HSE06 gives a defect pair of a substitutional Zr impurity at the Al site and a substitutional O impurity at the N site (ZrAl–ON) in w-aluminum nitride (charge 0, spin 1, about Cs symmetry, nucleus: Al with 3 N at 1.88 to 1.93 Å and 1 O at 1.97 Å, 2.76 Å from the atom with the most spin) (remark: the ground state is unsure; the isotropic part lacks core polarization) a principal ²⁷Al hyperfine value (smallest in size) of 18.4 MHz, a principal ²⁷Al hyperfine value (middle in size) of 23.6 MHz and a principal ²⁷Al hyperfine value (largest in size) of 34.8 MHz. HSE06 predicts that a defect pair of H in an interstitial position and a substitutional Ca impurity at the Al site (Hᵢ–Ca_Al) in alpha-aluminum oxide (charge +1, spin 1/2, about C1 symmetry, nucleus: Al with 6 O at 1.85 to 1.98 Å, 1.87 Å from the atom with the most spin) (remark: the isotropic part lacks core polarization) has a principal ²⁷Al hyperfine value (smallest in size) of -11.2 MHz, a principal ²⁷Al hyperfine value (middle in size) of -13.2 MHz and a principal ²⁷Al hyperfine value (largest in size) of -13.9 MHz. HSE06 gives Al on Ti's site next to Y on Ti's site in anatase TiO2 (space group I41/amd) (charge -1, spin 1/2, about Cs symmetry, nucleus: Al with 6 O at 1.85 to 2.03 Å, part of the defect, 2.03 Å from the atom with the most spin) (remark: this charge is never the stable one; the isotropic part lacks core polarization) a principal ²⁷Al hyperfine value (smallest in size) of -11.1 MHz, a principal ²⁷Al hyperfine value (middle in size) of -14.1 MHz and a principal ²⁷Al hyperfine value (largest in size) of -14.1 MHz. HSE06 predicts that Al on In's site next to N on O's site in bixbyite In2O3 (space group Ia-3) (charge 0, spin 1/2, on the In site with 6 O at a mean 2.18 Å, about C1 symmetry, nucleus: Al with 5 O at 1.96 to 2.02 Å and 1 N at 2.01 Å, part of the defect, 2.01 Å from the atom with the most spin) (remark: the isotropic part lacks core polarization) has a principal ²⁷Al hyperfine value (smallest in size) of -25.4 MHz, a principal ²⁷Al hyperfine value (middle in size) of -27.1 MHz and a principal ²⁷Al hyperfine value (largest in size) of -27.4 MHz. HSE06 gives Al on Si's site next to Se on Si's site in diamond cubic Si (space group Fd-3m) (charge 0, spin 1/2, about C3v symmetry, nucleus: Al with 3 Si at 2.41 Å and 1 Se at 2.55 Å, part of the defect, 4.04 Å from the atom with the most spin) (remark: probably depends on the cell's size; the isotropic part lacks core polarization) a principal ²⁷Al hyperfine value (smallest in size) of -0.19 MHz, a principal ²⁷Al hyperfine value (middle in size) of -0.19 MHz and a principal ²⁷Al hyperfine value (largest in size) of 5.78 MHz. HSE06 gives Al on Zn's site next to Li on Zn's site in InGaZnO4 (space group P2/m) (Ga and Zn ordered in rows, charge +1, spin 1/2, about C1 symmetry, nucleus: Al with 5 O at 1.80 to 2.09 Å, part of the defect, 4.14 Å from the atom with the most spin) (remark: the isotropic part lacks core polarization) a principal ²⁷Al hyperfine value (smallest in size) of -0.06 MHz, a principal ²⁷Al hyperfine value (middle in size) of -0.80 MHz and a principal ²⁷Al hyperfine value (largest in size) of -0.82 MHz.